Task: estimate the HSE06 result for KAlSe2 (C2/c).
Answer: computed electronic band gap 3.74 eV

Q: What does PBEsol give for the (100) surface of Au3Ag2Sn2 (C2/m) (9.9 Å slab)?
A: The computed electronic band gap is 0.00 eV.

Task: estimate the r2SCAN+SOC result for the (110) surface of Ca5Zn4Ge (P4/mmm) (7.6 Å slab).
Answer: computed electronic band gap 0.00 eV

Task: estimate the HISS result for the (100) surface of TiCo (Pnma) (13.0 Å slab).
Answer: computed electronic band gap 0.00 eV
When bulk TiCo (Pm-3m) is measured, the band gap is 0 eV (a metal, no gap).

Task: estimate the HISS result for Rh6Zn5B (Immm).
Answer: computed electronic band gap 0.00 eV

Q: What does HSE06 give for YScPt2 (Fm-3m)?
A: The computed electronic band gap is 0.00 eV.

Task: estimate the HISS+SOC result for the (11-20) surface of Ga3AlPSb3 (P3m1) (8.4 Å slab).
Answer: computed electronic band gap 1.54 eV

Task: estimate the HISS result for Ta5Mo3 (C2/m).
Answer: computed electronic band gap 0.00 eV

Task: estimate the HSE06 result for BaAg2Ge2 (Fmmm).
Answer: computed electronic band gap 0.00 eV

Task: estimate the HSE06 result for Ta4W5 (P-3m1).
Answer: computed electronic band gap 0.00 eV

Task: estimate the HSE06 result for La3YAu4Ge4 (C2/m).
Answer: computed electronic band gap 0.00 eV

Task: estimate the HSE06 result for the (100) surface of SrCuGaSi2 (I-4m2) (6.4 Å slab).
Answer: computed electronic band gap 0.00 eV